Computed values

compound; case; method; remark; initial-state Ga 1s binding-energy shift (relative to its element's mean in the defect-free film) [eV]; initial-state Ga 1s binding-energy shift (relative to the same atom without the defect) [eV]
amorphous Ga-Zn oxide (Ga:Zn = 2:1); "Ga atom (bonded to 5 O; 3.90 Å from the defect) at an O vacancy holding two H (charge 0; as two H on metals; the missing O was bonded to 2 Ga and 1 Zn; nearest metals Ga at 1.7 Å, Ga at 1.9 Å, Zn at 2.0 Å, Zn at 3.0 Å and Ga at 3.1 Å)"; r2SCAN meta-GGA; "not checked against measurements; a learned potential made the glass; with the core hole its sign may differ"; -0.14; -0.14